Calculated properties

FeAuO2 [R-3m], temperature: 300, mass of: Au, mass: 63.5; Boltzmann equation in the hybrid HSE06, with Au's mass set to 63.5 (remark: without scattering by spins, k-mesh untested); direction-averaged lattice thermal conductivity κ_lat at 300 K from the HSE06 phonon BTE with one element's atomic mass altered: 21.23 W m-1 K-1; largest eigenvalue of the κl tensor at 300 K (Peierls–Boltzmann equation, HSE06, mass of one species rescaled): 29.66 W m-1 K-1; smallest eigenvalue of κ_lat (HSE06, phonon BTE, T = 300 K, one element's mass altered): 17.02 W m-1 K-1; lattice thermal conductivity anisotropy ratio κ_max/κ_min at 300 K (BTE, HSE06, one element's mass changed): 1.74; directionally averaged lattice thermal conductivity of the isotopically pure crystal at 300 K from the Boltzmann transport equation using HSE06, with an altered atomic mass for one element: 21.31 W m-1 K-1; HSE06 phonon BTE thermal conductivity in the a direction at 300 K with a modified mass for one atomic species: 17.02 W m-1 K-1
LiAlSn3O8 [P63mc], temperature: 300, mass of: Li, mass: 1.0; Boltzmann equation in the hybrid HSE06, with Li's mass set to 1; direction-averaged lattice thermal conductivity κ_lat at 300 K from the HSE06 phonon BTE with one element's atomic mass altered: 15.24 W m-1 K-1; largest eigenvalue of the κl tensor at 300 K (Peierls–Boltzmann equation, HSE06, mass of one species rescaled): 16.26 W m-1 K-1; smallest eigenvalue of κ_lat (HSE06, phonon BTE, T = 300 K, one element's mass altered): 13.18 W m-1 K-1; lattice thermal conductivity anisotropy ratio κ_max/κ_min at 300 K (BTE, HSE06, one element's mass changed): 1.23; directionally averaged lattice thermal conductivity of the isotopically pure crystal at 300 K from the Boltzmann transport equation using HSE06, with an altered atomic mass for one element: 15.66 W m-1 K-1; mean relative phonon linewidth at 300 K (BTE, HSE06, one element's mass changed): 1.20 %
GaAl2N3 [Cmc21], temperature: 300, grain: 20, mass of: Ga, mass: 27.0; Boltzmann equation in the hybrid HSE06, with Ga's mass set to 27; direction-averaged lattice thermal conductivity κ_lat at 300 K from the HSE06 phonon BTE with one element's atomic mass altered: 250.52 W m-1 K-1; largest eigenvalue of the κl tensor at 300 K (Peierls–Boltzmann equation, HSE06, mass of one species rescaled): 255.64 W m-1 K-1; smallest eigenvalue of κ_lat (HSE06, phonon BTE, T = 300 K, one element's mass altered): 241.37 W m-1 K-1; lattice thermal conductivity anisotropy ratio κ_max/κ_min at 300 K (BTE, HSE06, one element's mass changed): 1.06; directionally averaged lattice thermal conductivity of the isotopically pure crystal at 300 K from the Boltzmann transport equation using HSE06, with an altered atomic mass for one element: 255.30 W m-1 K-1; mean relative phonon linewidth at 300 K (BTE, HSE06, one element's mass changed): 0.21 %
CaPt2SnO6 [P2/m], temperature: 300, mass of: Pt, mass: 48.0; Boltzmann equation in the hybrid HSE06, with Pt's mass set to 48; direction-averaged lattice thermal conductivity κ_lat at 300 K from the HSE06 phonon BTE with one element's atomic mass altered: 28.68 W m-1 K-1; largest eigenvalue of the κl tensor at 300 K (Peierls–Boltzmann equation, HSE06, mass of one species rescaled): 34.55 W m-1 K-1; smallest eigenvalue of κ_lat (HSE06, phonon BTE, T = 300 K, one element's mass altered): 22.12 W m-1 K-1; lattice thermal conductivity anisotropy ratio κ_max/κ_min at 300 K (BTE, HSE06, one element's mass changed): 1.56; directionally averaged lattice thermal conductivity of the isotopically pure crystal at 300 K from the Boltzmann transport equation using HSE06, with an altered atomic mass for one element: 29.22 W m-1 K-1; mean relative phonon linewidth at 300 K (BTE, HSE06, one element's mass changed): 0.94 %
VFeCoBe [F-43m], temperature: 300, mass of: Be, mass: 4.5; Boltzmann equation in the hybrid HSE06, with Be's mass set to 4.5; direction-averaged lattice thermal conductivity κ_lat at 300 K from the HSE06 phonon BTE with one element's atomic mass altered: 190.03 W m-1 K-1; largest eigenvalue of the κl tensor at 300 K (Peierls–Boltzmann equation, HSE06, mass of one species rescaled): 190.03 W m-1 K-1; smallest eigenvalue of κ_lat (HSE06, phonon BTE, T = 300 K, one element's mass altered): 190.03 W m-1 K-1; lattice thermal conductivity anisotropy ratio κ_max/κ_min at 300 K (BTE, HSE06, one element's mass changed): 1.00; directionally averaged lattice thermal conductivity of the isotopically pure crystal at 300 K from the Boltzmann transport equation using HSE06, with an altered atomic mass for one element: 205.31 W m-1 K-1; mean relative phonon linewidth at 300 K (BTE, HSE06, one element's mass changed): 0.10 %
ScHO [P21/c], temperature: 300, mass of: H, mass: 19.0; Boltzmann equation in the hybrid HSE06, with H's mass set to 19; direction-averaged lattice thermal conductivity κ_lat at 300 K from the HSE06 phonon BTE with one element's atomic mass altered: 8.90 W m-1 K-1; largest eigenvalue of the κl tensor at 300 K (Peierls–Boltzmann equation, HSE06, mass of one species rescaled): 11.55 W m-1 K-1; smallest eigenvalue of κ_lat (HSE06, phonon BTE, T = 300 K, one element's mass altered): 6.46 W m-1 K-1; lattice thermal conductivity anisotropy ratio κ_max/κ_min at 300 K (BTE, HSE06, one element's mass changed): 1.79; directionally averaged lattice thermal conductivity of the isotopically pure crystal at 300 K from the Boltzmann transport equation using HSE06, with an altered atomic mass for one element: 8.94 W m-1 K-1; mean relative phonon linewidth at 300 K (BTE, HSE06, one element's mass changed): 1.51 %
3R-CuAlO2, temperature: 300, mass of: Al, mass: 70.0; Boltzmann equation in the hybrid HSE06, with Al's mass set to 70; direction-averaged lattice thermal conductivity κ_lat at 300 K from the HSE06 phonon BTE with one element's atomic mass altered: 47.32 W m-1 K-1; largest eigenvalue of the κl tensor at 300 K (Peierls–Boltzmann equation, HSE06, mass of one species rescaled): 63.70 W m-1 K-1; smallest eigenvalue of κ_lat (HSE06, phonon BTE, T = 300 K, one element's mass altered): 39.12 W m-1 K-1; lattice thermal conductivity anisotropy ratio κ_max/κ_min at 300 K (BTE, HSE06, one element's mass changed): 1.63; directionally averaged lattice thermal conductivity of the isotopically pure crystal at 300 K from the Boltzmann transport equation using HSE06, with an altered atomic mass for one element: 48.00 W m-1 K-1; mean relative phonon linewidth at 300 K (BTE, HSE06, one element's mass changed): 1.12 %
FePt2TaO8 [Immm], temperature: 300, mass of: Ta, mass: 121.8; Boltzmann equation in the hybrid HSE06, with Ta's mass set to 121.8 (remark: without scattering by spins, k-mesh untested); direction-averaged lattice thermal conductivity κ_lat at 300 K from the HSE06 phonon BTE with one element's atomic mass altered: 28.54 W m-1 K-1; largest eigenvalue of the κl tensor at 300 K (Peierls–Boltzmann equation, HSE06, mass of one species rescaled): 40.86 W m-1 K-1; smallest eigenvalue of κ_lat (HSE06, phonon BTE, T = 300 K, one element's mass altered): 22.23 W m-1 K-1; lattice thermal conductivity anisotropy ratio κ_max/κ_min at 300 K (BTE, HSE06, one element's mass changed): 1.84; directionally averaged lattice thermal conductivity of the isotopically pure crystal at 300 K from the Boltzmann transport equation using HSE06, with an altered atomic mass for one element: 28.67 W m-1 K-1; HSE06 phonon BTE thermal conductivity in the a direction at 300 K with a modified mass for one atomic species: 22.23 W m-1 K-1
PtGeO4 [Fdd2], temperature: 300, mass of: Pt, mass: 72.6; Boltzmann equation in the hybrid HSE06, with Pt's mass set to 72.6; direction-averaged lattice thermal conductivity κ_lat at 300 K from the HSE06 phonon BTE with one element's atomic mass altered: 34.80 W m-1 K-1; largest eigenvalue of the κl tensor at 300 K (Peierls–Boltzmann equation, HSE06, mass of one species rescaled): 48.79 W m-1 K-1; smallest eigenvalue of κ_lat (HSE06, phonon BTE, T = 300 K, one element's mass altered): 27.81 W m-1 K-1; lattice thermal conductivity anisotropy ratio κ_max/κ_min at 300 K (BTE, HSE06, one element's mass changed): 1.75; directionally averaged lattice thermal conductivity of the isotopically pure crystal at 300 K from the Boltzmann transport equation using HSE06, with an altered atomic mass for one element: 36.04 W m-1 K-1; mean relative phonon linewidth at 300 K (BTE, HSE06, one element's mass changed): 0.61 %
delafossite CuRhO2 [R-3m], temperature: 300, mass of: O, mass: 28.0; Boltzmann equation in the hybrid HSE06, with O's mass set to 28; direction-averaged lattice thermal conductivity κ_lat at 300 K from the HSE06 phonon BTE with one element's atomic mass altered: 84.54 W m-1 K-1; largest eigenvalue of the κl tensor at 300 K (Peierls–Boltzmann equation, HSE06, mass of one species rescaled): 89.08 W m-1 K-1; smallest eigenvalue of κ_lat (HSE06, phonon BTE, T = 300 K, one element's mass altered): 75.45 W m-1 K-1; lattice thermal conductivity anisotropy ratio κ_max/κ_min at 300 K (BTE, HSE06, one element's mass changed): 1.18; directionally averaged lattice thermal conductivity of the isotopically pure crystal at 300 K from the Boltzmann transport equation using HSE06, with an altered atomic mass for one element: 86.40 W m-1 K-1; mean relative phonon linewidth at 300 K (BTE, HSE06, one element's mass changed): 0.42 %
LiTaIrAl [F-43m], temperature: 300, mass of: Ir, mass: 27.0; Boltzmann equation in the hybrid HSE06, with Ir's mass set to 27; direction-averaged lattice thermal conductivity κ_lat at 300 K from the HSE06 phonon BTE with one element's atomic mass altered: 35.25 W m-1 K-1; largest eigenvalue of the κl tensor at 300 K (Peierls–Boltzmann equation, HSE06, mass of one species rescaled): 35.25 W m-1 K-1; smallest eigenvalue of κ_lat (HSE06, phonon BTE, T = 300 K, one element's mass altered): 35.25 W m-1 K-1; lattice thermal conductivity anisotropy ratio κ_max/κ_min at 300 K (BTE, HSE06, one element's mass changed): 1.00; directionally averaged lattice thermal conductivity of the isotopically pure crystal at 300 K from the Boltzmann transport equation using HSE06, with an altered atomic mass for one element: 35.46 W m-1 K-1; mean relative phonon linewidth at 300 K (BTE, HSE06, one element's mass changed): 0.38 %
chalcopyrite-type LiPN2, temperature: 300, mass of: Li, mass: 1.0; Boltzmann equation in the hybrid HSE06, with Li's mass set to 1; direction-averaged lattice thermal conductivity κ_lat at 300 K from the HSE06 phonon BTE with one element's atomic mass altered: 123.25 W m-1 K-1; largest eigenvalue of the κl tensor at 300 K (Peierls–Boltzmann equation, HSE06, mass of one species rescaled): 139.95 W m-1 K-1; smallest eigenvalue of κ_lat (HSE06, phonon BTE, T = 300 K, one element's mass altered): 114.90 W m-1 K-1; lattice thermal conductivity anisotropy ratio κ_max/κ_min at 300 K (BTE, HSE06, one element's mass changed): 1.22; directionally averaged lattice thermal conductivity of the isotopically pure crystal at 300 K from the Boltzmann transport equation using HSE06, with an altered atomic mass for one element: 123.56 W m-1 K-1; mean relative phonon linewidth at 300 K (BTE, HSE06, one element's mass changed): 0.41 %
Ag4HgP12 [P21/c], temperature: 300, mass of: Hg, mass: 112.4; Boltzmann equation in the hybrid HSE06, with Hg's mass set to 112.4; direction-averaged lattice thermal conductivity κ_lat at 300 K from the HSE06 phonon BTE with one element's atomic mass altered: 0.95 W m-1 K-1; largest eigenvalue of the κl tensor at 300 K (Peierls–Boltzmann equation, HSE06, mass of one species rescaled): 1.03 W m-1 K-1; smallest eigenvalue of κ_lat (HSE06, phonon BTE, T = 300 K, one element's mass altered): 0.80 W m-1 K-1; lattice thermal conductivity anisotropy ratio κ_max/κ_min at 300 K (BTE, HSE06, one element's mass changed): 1.29; directionally averaged lattice thermal conductivity of the isotopically pure crystal at 300 K from the Boltzmann transport equation using HSE06, with an altered atomic mass for one element: 0.95 W m-1 K-1; mean relative phonon linewidth at 300 K (BTE, HSE06, one element's mass changed): 3.30 %
Li2NiGeO4 [C2/m], temperature: 300, mass of: Li, mass: 63.5; Boltzmann equation in the hybrid HSE06, with Li's mass set to 63.5 (remark: without scattering by spins); direction-averaged lattice thermal conductivity κ_lat at 300 K from the HSE06 phonon BTE with one element's atomic mass altered: 5.30 W m-1 K-1; largest eigenvalue of the κl tensor at 300 K (Peierls–Boltzmann equation, HSE06, mass of one species rescaled): 7.49 W m-1 K-1; smallest eigenvalue of κ_lat (HSE06, phonon BTE, T = 300 K, one element's mass altered): 2.53 W m-1 K-1; lattice thermal conductivity anisotropy ratio κ_max/κ_min at 300 K (BTE, HSE06, one element's mass changed): 2.96; directionally averaged lattice thermal conductivity of the isotopically pure crystal at 300 K from the Boltzmann transport equation using HSE06, with an altered atomic mass for one element: 5.45 W m-1 K-1; HSE06 phonon BTE thermal conductivity in the a direction at 300 K with a modified mass for one atomic species: 2.59 W m-1 K-1
antifluorite Li2Te [Fm-3m], temperature: 300, grain: 20, mass of: Te, mass: 32.1; Boltzmann equation in the hybrid HSE06, with Te's mass set to 32.1; direction-averaged lattice thermal conductivity κ_lat at 300 K from the HSE06 phonon BTE with one element's atomic mass altered: 8.71 W m-1 K-1; largest eigenvalue of the κl tensor at 300 K (Peierls–Boltzmann equation, HSE06, mass of one species rescaled): 8.71 W m-1 K-1; smallest eigenvalue of κ_lat (HSE06, phonon BTE, T = 300 K, one element's mass altered): 8.71 W m-1 K-1; lattice thermal conductivity anisotropy ratio κ_max/κ_min at 300 K (BTE, HSE06, one element's mass changed): 1.00; directionally averaged lattice thermal conductivity of the isotopically pure crystal at 300 K from the Boltzmann transport equation using HSE06, with an altered atomic mass for one element: 8.94 W m-1 K-1; mean relative phonon linewidth at 300 K (BTE, HSE06, one element's mass changed): 1.81 %
YCuO2 [Pnnm], temperature: 300, mass of: Cu, mass: 8.0; Boltzmann equation in the hybrid HSE06, with Cu's mass set to 8; direction-averaged lattice thermal conductivity κ_lat at 300 K from the HSE06 phonon BTE with one element's atomic mass altered: 5.89 W m-1 K-1; largest eigenvalue of the κl tensor at 300 K (Peierls–Boltzmann equation, HSE06, mass of one species rescaled): 7.55 W m-1 K-1; smallest eigenvalue of κ_lat (HSE06, phonon BTE, T = 300 K, one element's mass altered): 4.64 W m-1 K-1; lattice thermal conductivity anisotropy ratio κ_max/κ_min at 300 K (BTE, HSE06, one element's mass changed): 1.63; directionally averaged lattice thermal conductivity of the isotopically pure crystal at 300 K from the Boltzmann transport equation using HSE06, with an altered atomic mass for one element: 5.90 W m-1 K-1; mean relative phonon linewidth at 300 K (BTE, HSE06, one element's mass changed): 3.07 %
chalcopyrite-type CuPN2, temperature: 300, mass of: Cu, mass: 6.9; Boltzmann equation in the hybrid HSE06, with Cu's mass set to 6.9; direction-averaged lattice thermal conductivity κ_lat at 300 K from the HSE06 phonon BTE with one element's atomic mass altered: 37.91 W m-1 K-1; largest eigenvalue of the κl tensor at 300 K (Peierls–Boltzmann equation, HSE06, mass of one species rescaled): 47.02 W m-1 K-1; smallest eigenvalue of κ_lat (HSE06, phonon BTE, T = 300 K, one element's mass altered): 33.35 W m-1 K-1; lattice thermal conductivity anisotropy ratio κ_max/κ_min at 300 K (BTE, HSE06, one element's mass changed): 1.41; directionally averaged lattice thermal conductivity of the isotopically pure crystal at 300 K from the Boltzmann transport equation using HSE06, with an altered atomic mass for one element: 38.05 W m-1 K-1; mean relative phonon linewidth at 300 K (BTE, HSE06, one element's mass changed): 0.84 %
ZnCoAlO4 [Imma], temperature: 300, mass of: Co, mass: 69.7; Boltzmann equation in the hybrid HSE06, with Co's mass set to 69.7; direction-averaged lattice thermal conductivity κ_lat at 300 K from the HSE06 phonon BTE with one element's atomic mass altered: 44.78 W m-1 K-1; largest eigenvalue of the κl tensor at 300 K (Peierls–Boltzmann equation, HSE06, mass of one species rescaled): 48.98 W m-1 K-1; smallest eigenvalue of κ_lat (HSE06, phonon BTE, T = 300 K, one element's mass altered): 42.42 W m-1 K-1; lattice thermal conductivity anisotropy ratio κ_max/κ_min at 300 K (BTE, HSE06, one element's mass changed): 1.15; directionally averaged lattice thermal conductivity of the isotopically pure crystal at 300 K from the Boltzmann transport equation using HSE06, with an altered atomic mass for one element: 46.37 W m-1 K-1; mean relative phonon linewidth at 300 K (BTE, HSE06, one element's mass changed): 0.53 %
BeGaB [F-43m], temperature: 300, mass of: Be, mass: 1.0; Boltzmann equation in the hybrid HSE06, with Be's mass set to 1; direction-averaged lattice thermal conductivity κ_lat at 300 K from the HSE06 phonon BTE with one element's atomic mass altered: 56.43 W m-1 K-1; largest eigenvalue of the κl tensor at 300 K (Peierls–Boltzmann equation, HSE06, mass of one species rescaled): 56.43 W m-1 K-1; smallest eigenvalue of κ_lat (HSE06, phonon BTE, T = 300 K, one element's mass altered): 56.43 W m-1 K-1; lattice thermal conductivity anisotropy ratio κ_max/κ_min at 300 K (BTE, HSE06, one element's mass changed): 1.00; directionally averaged lattice thermal conductivity of the isotopically pure crystal at 300 K from the Boltzmann transport equation using HSE06, with an altered atomic mass for one element: 78.59 W m-1 K-1; mean relative phonon linewidth at 300 K (BTE, HSE06, one element's mass changed): 0.90 %
ZnGeTeO6 [P42nm], temperature: 300, mass of: Ge, mass: 121.8; Boltzmann equation in the hybrid HSE06, with Ge's mass set to 121.8; direction-averaged lattice thermal conductivity κ_lat at 300 K from the HSE06 phonon BTE with one element's atomic mass altered: 16.13 W m-1 K-1; largest eigenvalue of the κl tensor at 300 K (Peierls–Boltzmann equation, HSE06, mass of one species rescaled): 16.73 W m-1 K-1; smallest eigenvalue of κ_lat (HSE06, phonon BTE, T = 300 K, one element's mass altered): 15.84 W m-1 K-1; lattice thermal conductivity anisotropy ratio κ_max/κ_min at 300 K (BTE, HSE06, one element's mass changed): 1.06; directionally averaged lattice thermal conductivity of the isotopically pure crystal at 300 K from the Boltzmann transport equation using HSE06, with an altered atomic mass for one element: 16.69 W m-1 K-1; mean relative phonon linewidth at 300 K (BTE, HSE06, one element's mass changed): 1.25 %
Be2AlVO6 [P-1], temperature: 300, grain: 20, mass of: Be, mass: 24.3; Boltzmann equation in the hybrid HSE06, with Be's mass set to 24.3; direction-averaged lattice thermal conductivity κ_lat at 300 K from the HSE06 phonon BTE with one element's atomic mass altered: 11.91 W m-1 K-1; largest eigenvalue of the κl tensor at 300 K (Peierls–Boltzmann equation, HSE06, mass of one species rescaled): 14.37 W m-1 K-1; smallest eigenvalue of κ_lat (HSE06, phonon BTE, T = 300 K, one element's mass altered): 9.11 W m-1 K-1; lattice thermal conductivity anisotropy ratio κ_max/κ_min at 300 K (BTE, HSE06, one element's mass changed): 1.58; directionally averaged lattice thermal conductivity of the isotopically pure crystal at 300 K from the Boltzmann transport equation using HSE06, with an altered atomic mass for one element: 11.91 W m-1 K-1; mean relative phonon linewidth at 300 K (BTE, HSE06, one element's mass changed): 1.59 %
Sn4GeSi3 [P-43m], temperature: 300, mass of: Ge, mass: 28.1; Boltzmann equation in the hybrid HSE06, with Ge's mass set to 28.1; direction-averaged lattice thermal conductivity κ_lat at 300 K from the HSE06 phonon BTE with one element's atomic mass altered: 72.15 W m-1 K-1; largest eigenvalue of the κl tensor at 300 K (Peierls–Boltzmann equation, HSE06, mass of one species rescaled): 72.15 W m-1 K-1; smallest eigenvalue of κ_lat (HSE06, phonon BTE, T = 300 K, one element's mass altered): 72.15 W m-1 K-1; lattice thermal conductivity anisotropy ratio κ_max/κ_min at 300 K (BTE, HSE06, one element's mass changed): 1.00; directionally averaged lattice thermal conductivity of the isotopically pure crystal at 300 K from the Boltzmann transport equation using HSE06, with an altered atomic mass for one element: 91.63 W m-1 K-1; mean relative phonon linewidth at 300 K (BTE, HSE06, one element's mass changed): 0.12 %
cubic BaSnO3 [Pm-3m], temperature: 300, grain: 20, mass of: O, mass: 4.0; Boltzmann equation in the hybrid HSE06, with O's mass set to 4; direction-averaged lattice thermal conductivity κ_lat at 300 K from the HSE06 phonon BTE with one element's atomic mass altered: 13.17 W m-1 K-1; largest eigenvalue of the κl tensor at 300 K (Peierls–Boltzmann equation, HSE06, mass of one species rescaled): 13.17 W m-1 K-1; smallest eigenvalue of κ_lat (HSE06, phonon BTE, T = 300 K, one element's mass altered): 13.17 W m-1 K-1; lattice thermal conductivity anisotropy ratio κ_max/κ_min at 300 K (BTE, HSE06, one element's mass changed): 1.00; directionally averaged lattice thermal conductivity of the isotopically pure crystal at 300 K from the Boltzmann transport equation using HSE06, with an altered atomic mass for one element: 13.66 W m-1 K-1; mean relative phonon linewidth at 300 K (BTE, HSE06, one element's mass changed): 2.21 %
Ba5Au(PO4)3 [P63/m], temperature: 300, mass of: Au, mass: 20.0; Boltzmann equation in the hybrid HSE06, with Au's mass set to 20; direction-averaged lattice thermal conductivity κ_lat at 300 K from the HSE06 phonon BTE with one element's atomic mass altered: 0.79 W m-1 K-1; largest eigenvalue of the κl tensor at 300 K (Peierls–Boltzmann equation, HSE06, mass of one species rescaled): 0.88 W m-1 K-1; smallest eigenvalue of κ_lat (HSE06, phonon BTE, T = 300 K, one element's mass altered): 0.75 W m-1 K-1; lattice thermal conductivity anisotropy ratio κ_max/κ_min at 300 K (BTE, HSE06, one element's mass changed): 1.16; directionally averaged lattice thermal conductivity of the isotopically pure crystal at 300 K from the Boltzmann transport equation using HSE06, with an altered atomic mass for one element: 0.80 W m-1 K-1; mean relative phonon linewidth at 300 K (BTE, HSE06, one element's mass changed): 7.28 %
Ag2RhIrS4 [P-3m1], temperature: 300, mass of: Rh, mass: 27.0; Boltzmann equation in the hybrid HSE06, with Rh's mass set to 27; direction-averaged lattice thermal conductivity κ_lat at 300 K from the HSE06 phonon BTE with one element's atomic mass altered: 25.29 W m-1 K-1; largest eigenvalue of the κl tensor at 300 K (Peierls–Boltzmann equation, HSE06, mass of one species rescaled): 29.83 W m-1 K-1; smallest eigenvalue of κ_lat (HSE06, phonon BTE, T = 300 K, one element's mass altered): 16.20 W m-1 K-1; lattice thermal conductivity anisotropy ratio κ_max/κ_min at 300 K (BTE, HSE06, one element's mass changed): 1.84; directionally averaged lattice thermal conductivity of the isotopically pure crystal at 300 K from the Boltzmann transport equation using HSE06, with an altered atomic mass for one element: 25.75 W m-1 K-1; mean relative phonon linewidth at 300 K (BTE, HSE06, one element's mass changed): 1.26 %
MgGeN2 [I-42d], temperature: 300, mass of: Ge, mass: 28.1; Boltzmann equation in the hybrid HSE06, with Ge's mass set to 28.1; direction-averaged lattice thermal conductivity κ_lat at 300 K from the HSE06 phonon BTE with one element's atomic mass altered: 85.00 W m-1 K-1; largest eigenvalue of the κl tensor at 300 K (Peierls–Boltzmann equation, HSE06, mass of one species rescaled): 86.83 W m-1 K-1; smallest eigenvalue of κ_lat (HSE06, phonon BTE, T = 300 K, one element's mass altered): 84.09 W m-1 K-1; lattice thermal conductivity anisotropy ratio κ_max/κ_min at 300 K (BTE, HSE06, one element's mass changed): 1.03; directionally averaged lattice thermal conductivity of the isotopically pure crystal at 300 K from the Boltzmann transport equation using HSE06, with an altered atomic mass for one element: 93.54 W m-1 K-1; mean relative phonon linewidth at 300 K (BTE, HSE06, one element's mass changed): 0.30 %
Sc3GaZr3O12 [R3], temperature: 300, mass of: Sc, mass: 91.2; Boltzmann equation in the hybrid HSE06, with Sc's mass set to 91.2; direction-averaged lattice thermal conductivity κ_lat at 300 K from the HSE06 phonon BTE with one element's atomic mass altered: 3.41 W m-1 K-1; largest eigenvalue of the κl tensor at 300 K (Peierls–Boltzmann equation, HSE06, mass of one species rescaled): 3.85 W m-1 K-1; smallest eigenvalue of κ_lat (HSE06, phonon BTE, T = 300 K, one element's mass altered): 3.19 W m-1 K-1; lattice thermal conductivity anisotropy ratio κ_max/κ_min at 300 K (BTE, HSE06, one element's mass changed): 1.21; directionally averaged lattice thermal conductivity of the isotopically pure crystal at 300 K from the Boltzmann transport equation using HSE06, with an altered atomic mass for one element: 3.41 W m-1 K-1; mean relative phonon linewidth at 300 K (BTE, HSE06, one element's mass changed): 3.41 %
Au3SbS3 [R3c], temperature: 300, mass of: Au, mass: 108.0; Boltzmann equation in the hybrid HSE06, with Au's mass set to 108; direction-averaged lattice thermal conductivity κ_lat at 300 K from the HSE06 phonon BTE with one element's atomic mass altered: 1.59 W m-1 K-1; largest eigenvalue of the κl tensor at 300 K (Peierls–Boltzmann equation, HSE06, mass of one species rescaled): 1.95 W m-1 K-1; smallest eigenvalue of κ_lat (HSE06, phonon BTE, T = 300 K, one element's mass altered): 1.40 W m-1 K-1; lattice thermal conductivity anisotropy ratio κ_max/κ_min at 300 K (BTE, HSE06, one element's mass changed): 1.39; directionally averaged lattice thermal conductivity of the isotopically pure crystal at 300 K from the Boltzmann transport equation using HSE06, with an altered atomic mass for one element: 1.60 W m-1 K-1; mean relative phonon linewidth at 300 K (BTE, HSE06, one element's mass changed): 1.10 %
Be4SeS3 [P-43m], temperature: 300, mass of: Se, mass: 32.1; Boltzmann equation in the hybrid HSE06, with Se's mass set to 32.1; direction-averaged lattice thermal conductivity κ_lat at 300 K from the HSE06 phonon BTE with one element's atomic mass altered: 128.34 W m-1 K-1; largest eigenvalue of the κl tensor at 300 K (Peierls–Boltzmann equation, HSE06, mass of one species rescaled): 128.34 W m-1 K-1; smallest eigenvalue of κ_lat (HSE06, phonon BTE, T = 300 K, one element's mass altered): 128.34 W m-1 K-1; lattice thermal conductivity anisotropy ratio κ_max/κ_min at 300 K (BTE, HSE06, one element's mass changed): 1.00; directionally averaged lattice thermal conductivity of the isotopically pure crystal at 300 K from the Boltzmann transport equation using HSE06, with an altered atomic mass for one element: 141.55 W m-1 K-1; mean relative phonon linewidth at 300 K (BTE, HSE06, one element's mass changed): 0.32 %
RuBO3 [R-3c], temperature: 300, mass of: Ru, mass: 69.7; Boltzmann equation in the hybrid HSE06, with Ru's mass set to 69.7 (remark: without scattering by spins); direction-averaged lattice thermal conductivity κ_lat at 300 K from the HSE06 phonon BTE with one element's atomic mass altered: 55.85 W m-1 K-1; largest eigenvalue of the κl tensor at 300 K (Peierls–Boltzmann equation, HSE06, mass of one species rescaled): 57.53 W m-1 K-1; smallest eigenvalue of κ_lat (HSE06, phonon BTE, T = 300 K, one element's mass altered): 52.50 W m-1 K-1; lattice thermal conductivity anisotropy ratio κ_max/κ_min at 300 K (BTE, HSE06, one element's mass changed): 1.10; directionally averaged lattice thermal conductivity of the isotopically pure crystal at 300 K from the Boltzmann transport equation using HSE06, with an altered atomic mass for one element: 58.40 W m-1 K-1; HSE06 phonon BTE thermal conductivity in the a direction at 300 K with a modified mass for one atomic species: 57.53 W m-1 K-1
zinc-blende ZnTe, temperature: 300, mass of: Zn, mass: 20.0; Boltzmann equation in the hybrid HSE06, with Zn's mass set to 20; direction-averaged lattice thermal conductivity κ_lat at 300 K from the HSE06 phonon BTE with one element's atomic mass altered: 32.74 W m-1 K-1; largest eigenvalue of the κl tensor at 300 K (Peierls–Boltzmann equation, HSE06, mass of one species rescaled): 32.74 W m-1 K-1; smallest eigenvalue of κ_lat (HSE06, phonon BTE, T = 300 K, one element's mass altered): 32.74 W m-1 K-1; lattice thermal conductivity anisotropy ratio κ_max/κ_min at 300 K (BTE, HSE06, one element's mass changed): 1.00; directionally averaged lattice thermal conductivity of the isotopically pure crystal at 300 K from the Boltzmann transport equation using HSE06, with an altered atomic mass for one element: 36.39 W m-1 K-1; mean relative phonon linewidth at 300 K (BTE, HSE06, one element's mass changed): 0.75 %
GeSi2N4 [P21/m], temperature: 300, mass of: Ge, mass: 28.1; Boltzmann equation in the hybrid HSE06, with Ge's mass set to 28.1; direction-averaged lattice thermal conductivity κ_lat at 300 K from the HSE06 phonon BTE with one element's atomic mass altered: 135.88 W m-1 K-1; largest eigenvalue of the κl tensor at 300 K (Peierls–Boltzmann equation, HSE06, mass of one species rescaled): 219.91 W m-1 K-1; smallest eigenvalue of κ_lat (HSE06, phonon BTE, T = 300 K, one element's mass altered): 85.15 W m-1 K-1; lattice thermal conductivity anisotropy ratio κ_max/κ_min at 300 K (BTE, HSE06, one element's mass changed): 2.58; directionally averaged lattice thermal conductivity of the isotopically pure crystal at 300 K from the Boltzmann transport equation using HSE06, with an altered atomic mass for one element: 143.94 W m-1 K-1; mean relative phonon linewidth at 300 K (BTE, HSE06, one element's mass changed): 0.20 %